Relaxed structures from a DFT study of SiH4 adsorbed on Si-terminated IrSi(011) (axes b < a < c) precovered with 8.9 Cl per nm²

They can include metastable forms and reference structures, such as a clean host or a free molecule. Learned potentials proposed many of the starting structures, and made any amorphous part.

A slab (Cl14H4Ir48Si49), relaxed in rev-vdW-DF2 with the first 48 atoms held:
115
Lattice="13.176 0 0 -5.5698 11.9409 0 0 0 27.5" pbc="T T F"
Si 6.923 2.416 6
Si -0.296 2.818 6
Si 2.237 5.401 6
Si 8.194 5.803 6
Si -2.449 8.386 6
Si 3.507 8.788 6
Si 6.04 11.371 6
Si -1.179 11.774 6
Ir 0.398 0.6 6.788
Ir 4.62 2.107 6.788
Ir 8.888 3.585 6.788
Ir -0.066 5.092 6.788
Ir 4.201 6.571 6.788
Ir 8.423 8.078 6.788
Ir -0.485 9.556 6.788
Ir 3.737 11.063 6.788
Ir 6.696 0.194 7.05
Ir 10.963 1.672 7.05
Ir 2.009 3.179 7.05
Ir 6.277 4.657 7.05
Ir -2.677 6.164 7.05
Ir 1.59 7.643 7.05
Ir 5.812 9.15 7.05
Ir -3.096 10.628 7.05
Si 2.703 0.961 7.837
Si 8.66 1.364 7.837
Si 11.193 3.947 7.837
Si 3.973 4.349 7.837
Si 6.506 6.932 7.837
Si -0.713 7.334 7.837
Si 1.82 9.917 7.837
Si 7.777 10.319 7.837
Si 12.434 0.724 8.916
Si 5.215 1.126 8.916
Si 7.747 3.709 8.916
Si 0.528 4.111 8.916
Si 3.061 6.694 8.916
Si 9.018 7.096 8.916
Si -1.625 9.68 8.916
Si 4.331 10.082 8.916
Ir 10.131 0.415 9.704
Ir 1.222 1.894 9.704
Ir 5.444 3.401 9.704
Ir 9.712 4.879 9.704
Ir 0.758 6.386 9.704
Ir 5.025 7.864 9.704
Ir -3.929 9.371 9.704
Ir 0.339 10.849 9.704
Ir -1.368 2.981 9.881
Ir 2.836 4.493 9.881
Ir 6.644 10.452 9.95
Ir 7.527 1.528 9.993
Ir 7.111 5.97 9.962
Ir -1.834 7.493 9.986
Ir 2.439 8.965 9.997
Ir -2.246 11.938 9.984
Si 3.501 2.29 10.74
Si 9.532 2.665 10.712
Si -1.181 5.263 10.746
Si -4.527 11.605 10.743
Si 4.807 5.629 10.773
Si 7.324 8.251 10.769
Si 0.162 8.622 10.785
Si 2.619 11.268 10.759
Si 6.051 2.495 11.841
Si 8.622 5.085 11.824
Si 3.943 8.04 11.829
Si -3.272 8.51 11.841
Si -0.73 11.055 11.845
Si 0.125 2.112 11.898
Si 1.397 5.483 11.861
Si 5.213 11.455 11.859
Ir 10.977 1.821 12.448
Ir 2.133 3.282 12.479
Ir 6.777 0.291 12.636
Ir 6.339 4.767 12.573
Ir -2.608 6.267 12.595
Ir 1.656 7.741 12.621
Ir 5.896 9.241 12.57
Ir -0.522 4.322 12.748
Ir -3.027 10.773 12.658
Ir 7.487 11.801 12.717
Ir 8.385 2.84 12.788
Ir 7.978 7.36 12.848
Ir -0.953 8.822 12.846
Ir 3.274 10.275 12.775
Ir 4.144 1.383 12.857
Ir 3.744 5.847 12.867
Si 9.116 0.655 13.622
Si 1.799 1.086 13.619
Si 10.435 3.871 13.633
Si 4.197 3.644 13.728
Si -0.373 6.569 13.668
Si 5.753 6.913 13.702
Si 8.11 9.641 13.654
Si 1.053 9.917 13.694
Cl 5.537 0.659 14.729
Cl 7.159 3.765 14.689
Cl 9.367 6.588 14.72
Cl 2.486 6.775 14.745
Cl 4.659 9.572 14.684
Cl -2.186 9.803 14.747
Cl 9.222 0.627 15.684
Cl 1.477 1.292 15.651
Cl 10.646 3.755 15.682
Cl -0.497 6.568 15.735
Cl 7.921 9.795 15.709
Cl 4.104 3.66 15.791
Cl 5.849 6.809 15.767
Cl 1.156 9.829 15.76
H 4.502 0.538 17.436
H -2.417 10.467 17.704
Si -1.868 11.668 18.396
H 2.578 0.553 18.923
H -0.997 11.235 19.524

A slab (Cl14H4Ir48Si49), relaxed in rev-vdW-DF2 with the first 48 atoms held:
115
Lattice="13.176 0 0 -5.5698 11.9409 0 0 0 27.5" pbc="T T F"
Si 6.923 2.416 6
Si -0.296 2.818 6
Si 2.237 5.401 6
Si 8.194 5.803 6
Si -2.449 8.386 6
Si 3.507 8.788 6
Si 6.04 11.371 6
Si -1.179 11.774 6
Ir 0.398 0.6 6.788
Ir 4.62 2.107 6.788
Ir 8.888 3.585 6.788
Ir -0.066 5.092 6.788
Ir 4.201 6.571 6.788
Ir 8.423 8.078 6.788
Ir -0.485 9.556 6.788
Ir 3.737 11.063 6.788
Ir 6.696 0.194 7.05
Ir 10.963 1.672 7.05
Ir 2.009 3.179 7.05
Ir 6.277 4.657 7.05
Ir -2.677 6.164 7.05
Ir 1.59 7.643 7.05
Ir 5.812 9.15 7.05
Ir -3.096 10.628 7.05
Si 2.703 0.961 7.837
Si 8.66 1.364 7.837
Si 11.193 3.947 7.837
Si 3.973 4.349 7.837
Si 6.506 6.932 7.837
Si -0.713 7.334 7.837
Si 1.82 9.917 7.837
Si 7.777 10.319 7.837
Si 12.434 0.724 8.916
Si 5.215 1.126 8.916
Si 7.747 3.709 8.916
Si 0.528 4.111 8.916
Si 3.061 6.694 8.916
Si 9.018 7.096 8.916
Si -1.625 9.68 8.916
Si 4.331 10.082 8.916
Ir 10.131 0.415 9.704
Ir 1.222 1.894 9.704
Ir 5.444 3.401 9.704
Ir 9.712 4.879 9.704
Ir 0.758 6.386 9.704
Ir 5.025 7.864 9.704
Ir -3.929 9.371 9.704
Ir 0.339 10.849 9.704
Ir -1.368 2.981 9.882
Ir 2.836 4.495 9.882
Ir 6.643 10.453 9.947
Ir 3.327 0 9.992
Ir 7.527 1.527 9.992
Ir 7.113 5.972 9.971
Ir -1.835 7.492 9.983
Ir 2.439 8.965 9.997
Si 3.497 2.297 10.736
Si 9.532 2.663 10.712
Si -1.179 5.261 10.747
Si -4.528 11.605 10.742
Si 4.808 5.628 10.773
Si 7.322 8.255 10.762
Si 0.161 8.621 10.781
Si 2.619 11.268 10.757
Si 6.052 2.488 11.84
Si 8.619 5.074 11.825
Si 3.939 8.031 11.829
Si -3.276 8.501 11.839
Si -0.729 11.047 11.845
Si 0.126 2.106 11.901
Si 1.397 5.475 11.86
Si 5.211 11.452 11.859
Ir 10.978 1.817 12.448
Ir 2.132 3.274 12.485
Ir 6.782 0.286 12.638
Ir 6.332 4.754 12.582
Ir -2.609 6.262 12.588
Ir 1.651 7.734 12.617
Ir 5.894 9.235 12.56
Ir -3.033 10.759 12.653
Ir 7.484 11.795 12.715
Ir 4.142 1.359 12.834
Ir 8.388 2.837 12.79
Ir -0.522 4.319 12.752
Ir 7.968 7.339 12.832
Ir -0.956 8.821 12.84
Ir 3.274 10.265 12.769
Ir 3.738 5.84 12.864
Si 9.116 0.647 13.62
Si 1.803 1.072 13.617
Si 10.436 3.866 13.635
Si 8.105 9.628 13.644
Si 4.206 3.63 13.711
Si -0.379 6.568 13.664
Si 5.746 6.905 13.701
Si 1.054 9.911 13.691
Cl 5.529 0.659 14.727
Cl 7.171 3.765 14.692
Cl 9.358 6.582 14.709
Cl 2.462 6.753 14.741
Cl 4.653 9.557 14.677
Cl -2.191 9.806 14.747
Cl 9.236 0.619 15.68
Cl 1.535 1.224 15.656
Cl 10.659 3.76 15.684
Cl -0.54 6.628 15.729
Cl 7.913 9.767 15.698
Cl 4.134 3.635 15.776
Cl 5.84 6.8 15.766
Cl 1.163 9.824 15.755
H 0.887 3.984 16.784
H 2.23 5.783 17.737
Si 1.366 4.608 18.047
H 2.155 3.61 18.826
H 0.196 5.055 18.856

A slab (Cl14H4Ir48Si49), relaxed in rev-vdW-DF2 with the first 48 atoms held:
115
Lattice="13.176 0 0 -5.5698 11.9409 0 0 0 27.5" pbc="T T F"
Si 6.923 2.416 6
Si -0.296 2.818 6
Si 2.237 5.401 6
Si 8.194 5.803 6
Si -2.449 8.386 6
Si 3.507 8.788 6
Si 6.04 11.371 6
Si -1.179 11.774 6
Ir 0.398 0.6 6.788
Ir 4.62 2.107 6.788
Ir 8.888 3.585 6.788
Ir -0.066 5.092 6.788
Ir 4.201 6.571 6.788
Ir 8.423 8.078 6.788
Ir -0.485 9.556 6.788
Ir 3.737 11.063 6.788
Ir 6.696 0.194 7.05
Ir 10.963 1.672 7.05
Ir 2.009 3.179 7.05
Ir 6.277 4.657 7.05
Ir -2.677 6.164 7.05
Ir 1.59 7.643 7.05
Ir 5.812 9.15 7.05
Ir -3.096 10.628 7.05
Si 2.703 0.961 7.837
Si 8.66 1.364 7.837
Si 11.193 3.947 7.837
Si 3.973 4.349 7.837
Si 6.506 6.932 7.837
Si -0.713 7.334 7.837
Si 1.82 9.917 7.837
Si 7.777 10.319 7.837
Si 12.434 0.724 8.916
Si 5.215 1.126 8.916
Si 7.747 3.709 8.916
Si 0.528 4.111 8.916
Si 3.061 6.694 8.916
Si 9.018 7.096 8.916
Si -1.625 9.68 8.916
Si 4.331 10.082 8.916
Ir 10.131 0.415 9.704
Ir 1.222 1.894 9.704
Ir 5.444 3.401 9.704
Ir 9.712 4.879 9.704
Ir 0.758 6.386 9.704
Ir 5.025 7.864 9.704
Ir -3.929 9.371 9.704
Ir 0.339 10.849 9.704
Ir -1.367 2.982 9.881
Ir 2.836 4.495 9.882
Ir 6.643 10.453 9.947
Ir 3.327 0 9.99
Ir 7.527 1.528 9.994
Ir 7.112 5.972 9.969
Ir -1.834 7.492 9.984
Ir 2.439 8.965 9.997
Si 3.497 2.296 10.737
Si 9.534 2.663 10.71
Si -1.179 5.261 10.747
Si -4.529 11.605 10.742
Si 4.807 5.628 10.773
Si 7.322 8.255 10.762
Si 0.162 8.62 10.782
Si 2.618 11.268 10.758
Si 6.05 2.487 11.84
Si 8.618 5.074 11.824
Si 3.938 8.031 11.829
Si -3.277 8.501 11.839
Si -0.73 11.047 11.845
Si 0.126 2.106 11.901
Si 1.396 5.475 11.861
Si 5.21 11.451 11.859
Ir 10.977 1.817 12.448
Ir 2.132 3.274 12.486
Ir 6.78 0.284 12.64
Ir 6.332 4.755 12.58
Ir -2.611 6.26 12.588
Ir 1.65 7.734 12.619
Ir 5.893 9.234 12.56
Ir -3.033 10.76 12.652
Ir 7.483 11.795 12.715
Ir 4.142 1.361 12.836
Ir 8.383 2.833 12.784
Ir -0.522 4.319 12.751
Ir 7.968 7.341 12.833
Ir -0.958 8.819 12.839
Ir 3.273 10.265 12.769
Ir 3.737 5.84 12.864
Si 9.115 0.647 13.62
Si 1.803 1.072 13.616
Si 10.432 3.867 13.629
Si 8.104 9.629 13.644
Si 4.207 3.631 13.713
Si -0.381 6.567 13.666
Si 5.746 6.905 13.7
Si 1.052 9.911 13.691
Cl 5.529 0.659 14.728
Cl 7.173 3.765 14.689
Cl 9.358 6.585 14.71
Cl 2.464 6.749 14.744
Cl 4.653 9.557 14.677
Cl -2.191 9.806 14.746
Cl 9.236 0.62 15.679
Cl 1.537 1.212 15.659
Cl 10.646 3.759 15.679
Cl -0.539 6.622 15.73
Cl 7.912 9.767 15.699
Cl 4.134 3.637 15.775
Cl 5.843 6.8 15.765
Cl 1.16 9.824 15.755
H 1.201 4.277 16.696
H -0.384 3.031 18.059
Si 0.818 3.912 18.086
H 1.946 3.186 18.737
H 0.508 5.147 18.86

A slab (Cl14H4Ir48Si49), relaxed in rev-vdW-DF2 with the first 48 atoms held:
115
Lattice="13.176 0 0 -5.5698 11.9409 0 0 0 27.5" pbc="T T F"
Si 6.923 2.416 6
Si -0.296 2.818 6
Si 2.237 5.401 6
Si 8.194 5.803 6
Si -2.449 8.386 6
Si 3.507 8.788 6
Si 6.04 11.371 6
Si -1.179 11.774 6
Ir 0.398 0.6 6.788
Ir 4.62 2.107 6.788
Ir 8.888 3.585 6.788
Ir -0.066 5.092 6.788
Ir 4.201 6.571 6.788
Ir 8.423 8.078 6.788
Ir -0.485 9.556 6.788
Ir 3.737 11.063 6.788
Ir 6.696 0.194 7.05
Ir 10.963 1.672 7.05
Ir 2.009 3.179 7.05
Ir 6.277 4.657 7.05
Ir -2.677 6.164 7.05
Ir 1.59 7.643 7.05
Ir 5.812 9.15 7.05
Ir -3.096 10.628 7.05
Si 2.703 0.961 7.837
Si 8.66 1.364 7.837
Si 11.193 3.947 7.837
Si 3.973 4.349 7.837
Si 6.506 6.932 7.837
Si -0.713 7.334 7.837
Si 1.82 9.917 7.837
Si 7.777 10.319 7.837
Si 12.434 0.724 8.916
Si 5.215 1.126 8.916
Si 7.747 3.709 8.916
Si 0.528 4.111 8.916
Si 3.061 6.694 8.916
Si 9.018 7.096 8.916
Si -1.625 9.68 8.916
Si 4.331 10.082 8.916
Ir 10.131 0.415 9.704
Ir 1.222 1.894 9.704
Ir 5.444 3.401 9.704
Ir 9.712 4.879 9.704
Ir 0.758 6.386 9.704
Ir 5.025 7.864 9.704
Ir -3.929 9.371 9.704
Ir 0.339 10.849 9.704
Ir -1.368 2.981 9.881
Ir 2.835 4.494 9.88
Ir 6.644 10.453 9.95
Ir 7.527 1.526 9.992
Ir 7.111 5.971 9.962
Ir -1.834 7.492 9.983
Ir 2.437 8.965 9.996
Ir -2.244 11.939 9.989
Si 3.5 2.293 10.738
Si 9.531 2.664 10.712
Si -1.181 5.263 10.746
Si -4.526 11.604 10.745
Si 4.806 5.63 10.771
Si 7.325 8.251 10.767
Si 0.16 8.621 10.788
Si 2.618 11.267 10.76
Si 6.053 2.491 11.84
Si 8.623 5.084 11.824
Si 3.942 8.039 11.828
Si -3.269 8.51 11.841
Si -0.728 11.053 11.847
Si 0.126 2.11 11.898
Si 1.397 5.483 11.862
Si 5.214 11.455 11.859
Ir 10.978 1.82 12.447
Ir 2.133 3.281 12.479
Ir 6.781 0.291 12.642
Ir 6.338 4.763 12.569
Ir -2.606 6.268 12.593
Ir 1.656 7.74 12.623
Ir 5.897 9.239 12.566
Ir -0.522 4.321 12.747
Ir -3.027 10.769 12.661
Ir 7.487 11.8 12.717
Ir 4.143 1.377 12.85
Ir 8.389 2.841 12.79
Ir 7.977 7.355 12.845
Ir 3.276 10.274 12.776
Ir 3.744 5.846 12.865
Ir -0.95 8.824 12.852
Si 9.119 0.653 13.623
Si 1.8 1.084 13.62
Si 10.437 3.87 13.634
Si 4.199 3.641 13.721
Si -0.373 6.568 13.668
Si 5.754 6.909 13.701
Si 8.11 9.637 13.653
Si 1.056 9.918 13.698
Cl 5.529 0.664 14.732
Cl 7.158 3.773 14.682
Cl 9.366 6.584 14.719
Cl 2.488 6.773 14.745
Cl 4.66 9.563 14.682
Cl -2.188 9.805 14.755
Cl 9.242 0.621 15.684
Cl 1.496 1.284 15.653
Cl 10.648 3.754 15.684
Cl -0.495 6.562 15.735
Cl 7.915 9.787 15.706
Cl 4.109 3.66 15.785
Cl 5.853 6.8 15.767
Cl 1.164 9.833 15.763
H 6.452 1.505 17.559
H 7.862 3.491 17.599
Si 6.931 2.641 18.396
H 5.768 3.462 18.837
H 7.648 2.111 19.59

A slab (Cl14H4Ir48Si49), relaxed in rev-vdW-DF2 with the first 48 atoms held:
115
Lattice="13.176 0 0 -5.5698 11.9409 0 0 0 27.5" pbc="T T F"
Si 6.923 2.416 6
Si -0.296 2.818 6
Si 2.237 5.401 6
Si 8.194 5.803 6
Si -2.449 8.386 6
Si 3.507 8.788 6
Si 6.04 11.371 6
Si -1.179 11.774 6
Ir 0.398 0.6 6.788
Ir 4.62 2.107 6.788
Ir 8.888 3.585 6.788
Ir -0.066 5.092 6.788
Ir 4.201 6.571 6.788
Ir 8.423 8.078 6.788
Ir -0.485 9.556 6.788
Ir 3.737 11.063 6.788
Ir 6.696 0.194 7.05
Ir 10.963 1.672 7.05
Ir 2.009 3.179 7.05
Ir 6.277 4.657 7.05
Ir -2.677 6.164 7.05
Ir 1.59 7.643 7.05
Ir 5.812 9.15 7.05
Ir -3.096 10.628 7.05
Si 2.703 0.961 7.837
Si 8.66 1.364 7.837
Si 11.193 3.947 7.837
Si 3.973 4.349 7.837
Si 6.506 6.932 7.837
Si -0.713 7.334 7.837
Si 1.82 9.917 7.837
Si 7.777 10.319 7.837
Si 12.434 0.724 8.916
Si 5.215 1.126 8.916
Si 7.747 3.709 8.916
Si 0.528 4.111 8.916
Si 3.061 6.694 8.916
Si 9.018 7.096 8.916
Si -1.625 9.68 8.916
Si 4.331 10.082 8.916
Ir 10.131 0.415 9.704
Ir 1.222 1.894 9.704
Ir 5.444 3.401 9.704
Ir 9.712 4.879 9.704
Ir 0.758 6.386 9.704
Ir 5.025 7.864 9.704
Ir -3.929 9.371 9.704
Ir 0.339 10.849 9.704
Ir -1.368 2.982 9.881
Ir 2.835 4.493 9.881
Ir 6.644 10.452 9.95
Ir 7.527 1.528 9.994
Ir 7.111 5.97 9.962
Ir -1.834 7.492 9.983
Ir 2.438 8.966 9.997
Ir -2.245 11.938 9.984
Si 3.502 2.29 10.741
Si 9.532 2.665 10.713
Si -1.181 5.264 10.746
Si -4.526 11.604 10.743
Si 4.807 5.629 10.773
Si 7.325 8.25 10.768
Si 0.16 8.622 10.786
Si 2.618 11.268 10.759
Si 6.052 2.495 11.841
Si 8.623 5.085 11.824
Si 3.943 8.039 11.829
Si -3.269 8.511 11.84
Si -0.729 11.057 11.845
Si 0.126 2.112 11.897
Si 1.399 5.484 11.861
Si 5.214 11.456 11.858
Ir 10.978 1.821 12.448
Ir 2.134 3.282 12.479
Ir 6.779 0.292 12.64
Ir 6.34 4.766 12.573
Ir -2.606 6.268 12.594
Ir 1.657 7.741 12.622
Ir 5.896 9.24 12.568
Ir -0.521 4.323 12.748
Ir -3.027 10.773 12.657
Ir 7.487 11.801 12.716
Ir 8.387 2.841 12.789
Ir 7.979 7.36 12.848
Ir 3.275 10.275 12.774
Ir 4.144 1.384 12.858
Ir 3.745 5.847 12.868
Ir -0.949 8.825 12.85
Si 9.117 0.655 13.623
Si 1.799 1.086 13.619
Si 10.436 3.871 13.633
Si 4.197 3.644 13.73
Si -0.372 6.57 13.669
Si 5.755 6.913 13.702
Si 8.109 9.641 13.654
Si 1.056 9.918 13.696
Cl 5.532 0.656 14.734
Cl 7.159 3.765 14.689
Cl 9.369 6.588 14.72
Cl 2.486 6.774 14.745
Cl 4.66 9.57 14.683
Cl -2.192 9.804 14.75
Cl 1.479 1.292 15.649
Cl 9.228 0.627 15.684
Cl 10.649 3.756 15.682
Cl -0.497 6.571 15.735
Cl 7.917 9.795 15.708
Cl 4.105 3.659 15.793
Cl 5.851 6.809 15.767
Cl 1.168 9.827 15.76
H -1.289 11.897 17.431
H -1.57 9.513 17.845
Si -1.926 10.882 18.317
H -3.406 11.05 18.279
H -1.44 11.066 19.713
